Computed values

Compound & Space group & System & Method & Remark & Result \\
\hline
diamond cubic silicon & - & Pt_Si-H_i complex, charge 0, Cs symmetry, local vibrational mode: the 2nd highest of 3, a bend or wag of H across its bond to Pt & r2SCAN & - & fraction of the mode's kinetic energy localized on the defect's H atom 0.86; fraction of the mode's kinetic energy on a nearby Si atom 0.06; angle of the mode eigenvector to a ⟨111⟩ axis at the defect's hydrogen atom 18 deg \\
beta-silicon nitride & P63/m & C_Si-Ge_Si complex, charge -2, C1 symmetry, local vibrational mode: the highest of 2 found about its light atoms, in a phonon gap & r2SCAN & further local modes may be missing; may lie within the host's longitudinal optical band & normalized kinetic energy distribution (KED) weight in the mode for a neighboring N atom 1.47 Å away from the defect's C 0.06; angle between the c axis and the displacement of the defect C atom 25 deg \\
α-quartz silica & P3221 & B_Si-B_Si complex, charge -1, C1 symmetry, local vibrational mode: the 2nd highest of 3, shared by the defect's B and B, in a phonon gap & r2SCAN & may lie within the host's longitudinal optical band & proportion of the vibrational mode's kinetic energy carried by the defect B with the larger separation from its closest O 0.38; E_kin(atom)/E_kin(mode) for the defect B closer to its nearest O 0.15; normalised kinetic energy distribution (KED) weight of the Si atom contributing more to the mode out of 2 nearby 0.11; fractional contribution of a nearby silicon atom to the kinetic energy of the mode (lesser of 2 such contributions) 0.06; normalized kinetic energy distribution (KED) weight in the mode for a neighboring O atom 1.44 Å away from the defect's B 0.05; normalized kinetic energy distribution (KED) weight in the mode for a neighboring O atom 1.45 Å away from the defect's B 0.03 \\
4H-silicon carbide & P63mc & B_C-F_C complex, 4H polytype, charge +2, Cs symmetry, local vibrational mode: the highest of 2, mainly a stretch of Si-B & r2SCAN & may lie within the host's longitudinal optical band & fraction of the mode's kinetic energy localized on the defect's B atom 0.60; kinetic energy fraction of the mode localized on a Si neighbor at 1.84 Å from the defect B 0.13; angle between the c axis and the displacement of the defect B atom 29 deg \\
Si2N2O & Cmc21 & F on O's site next to interstitial H, charge -2, C1 symmetry, local vibrational mode: the only one, mainly a stretch of Si-H & r2SCAN & the structure may be metastable in r2SCAN & fraction of the mode's kinetic energy localized on the defect's H atom 0.97; kinetic energy fraction of the mode localized on a Si neighbor at 1.56 Å from the defect H 0.02 \\
monoclinic HfO2 & P21/c & interstitial N next to interstitial N, charge +4, Ci symmetry, local vibrational mode: the highest of 5, shared by the defect's N and N & r2SCAN & - & fractional contribution of one of the defect's two nitrogen atoms to the kinetic energy of the mode 0.42; mode kinetic energy fraction on the second of the defect's two N atoms 0.41; fraction of the mode's kinetic energy on an O atom 1.42 Å from the defect's N (larger fraction of 2 such atoms) 0.04; proportion of the vibrational mode's kinetic energy carried by an O neighbour 1.42 Å away from the N of the defect (lesser share of 2 such neighbours) 0.04; fraction of the mode's kinetic energy on an O atom 1.41 Å from the defect's N (larger fraction of 2 such atoms) 0.04; proportion of the vibrational mode's kinetic energy carried by an O neighbour 1.41 Å away from the N of the defect (lesser share of 2 such neighbours) 0.04 \\
wurtzite zinc oxide & P63mc & N_O, charge -1, C3v symmetry, local vibrational mode: the 3rd highest of 3, mostly of atoms other than the defect's N, in a phonon gap & r2SCAN & - & largest single-atom fractional contribution to the mode kinetic energy among the 3 Zn neighbors 1.91 Å away from the N of the defect 0.19; kinetic energy fraction of the mode localized on the 2nd largest contributor of the 3 Zn neighbors at 1.91 Å from the defect N 0.18; squared amplitude of the normalised mass-weighted eigenvector on a Zn atom 1.91 Å from the defect N, 3rd largest of 3 such values 0.18; kinetic energy fraction of the mode localized on a Zn neighbor at 1.92 Å from the defect N 0.17 \\
β-gallium oxide & - & S_O-H_i complex, charge +1, at a 3-fold site of O, C1 symmetry, local vibrational mode: the highest of 2, mainly a stretch of O-H & r2SCAN & the structure may be metastable in r2SCAN & fraction of the mode's kinetic energy localized on the defect's H atom 0.94; normalized kinetic energy distribution (KED) weight in the mode for a neighboring O atom 0.98 Å away from the defect's H 0.06 \\
m-zirconia & - & Nb_Zr-H_i complex, charge 0, C1 symmetry, local vibrational mode: the 2nd highest of 3 & r2SCAN & - & fraction of the mode's kinetic energy localized on the defect's H atom 0.95; normalized kinetic energy distribution (KED) weight in the mode for a neighboring O atom 2.12 Å away from the defect's H 0.03 \\
anatase titanium dioxide & I41/amd & H_i-H_i complex, charge +2, C2h symmetry, local vibrational mode: the 4th highest of 4, shared by the defect's H and H & r2SCAN & may lie within the host's longitudinal optical band & fractional contribution of one of the defect's two hydrogen atoms to the kinetic energy of the mode 0.50; mode kinetic energy fraction on the second of the defect's two H atoms 0.39; normalized kinetic energy distribution (KED) weight in the mode for a neighboring O atom 0.98 Å away from the defect's H 0.02; vibration angle from the c-axis for one of the two defect H atoms 86 deg \\
wurtzite gallium nitride & P63mc & Li_Ga-Li_i complex, charge -1, Cs symmetry, local vibrational mode: the 7th highest of 9 found about its light atoms, mostly of atoms other than the defect's Li and Li, in a phonon gap & r2SCAN & further local modes may be missing & normalized kinetic energy distribution (KED) weight in the mode for a neighboring N atom 1.90 Å away from the defect's Li 0.44; normalized kinetic energy distribution (KED) weight in the mode for a neighboring N atom 2.06 Å away from the defect's Li 0.08; normalized kinetic energy distribution (KED) weight in the mode for a neighboring N atom 2.07 Å away from the defect's Li 0.08; proportion of the vibrational mode's kinetic energy carried by the defect Li with the larger separation from its closest N 0.07; kinetic energy fraction of the mode localized on a Ga neighbor at 2.54 Å from the defect Li 0.06; kinetic energy fraction of the mode localized on a Ga neighbor at 2.55 Å from the defect Li 0.06 \\
periclase (magnesium oxide) & - & B_Mg-Na_Mg complex, charge 0, Cs symmetry, local vibrational mode: the 4th highest of 4 & r2SCAN & - & fraction of the mode's kinetic energy localized on the defect's B atom 0.58; fraction of the mode's kinetic energy on an O atom 1.40 Å from the defect's B (larger fraction of 2 such atoms) 0.08; proportion of the vibrational mode's kinetic energy carried by an O neighbour 1.40 Å away from the B of the defect (lesser share of 2 such neighbours) 0.08; normalized kinetic energy distribution (KED) weight in the mode for a neighboring O atom 1.43 Å away from the defect's B 0.08; angle of the mode eigenvector to a ⟨111⟩ axis at the defect's boron atom 3 deg \\